Calculated properties

We ran r2SCAN+rVV10 on the zinc (10-10)–single-layer WSi₂N₄ interface and found that its shift of the vacuum level caused by the 2D overlayer is -0.326 eV.